DFT results

We ran r2SCAN on Ir2V4CN (P-3m1) and found that its reflectance (450 nm) is 64 %, its reflectance (550 nm) is 68 %, its reflectance (633 nm) is 67 % and its reflectance (650 nm) is 66 %.

We ran HSE06 on the barium uranium vanadium oxide Ba2UVO6 (R-3m) and found that its sizes of the largest moments within atomic spheres (V) is 1.53 μB and its sizes of the largest moments within atomic spheres (U) is 0.90 μB.

We ran r2SCAN on the zirconium technetium antimonide ZrTcSb (I4/mmm) and found that its unscreened plasma energy of free electrons is 3.70 eV, its least unscreened plasma energy over polarisations is 2.44 eV, its lowest plasmon is 18.96 eV, its sunlight absorbed by an opaque piece is 51 %, its daylight through a 10 nm film is 25 % and its width of hyperbolic range is 0.00 eV.

When C13H23BN2 (P21) is calculated with r2SCAN+rVV10, the distance to the next valence band is 0.00 eV.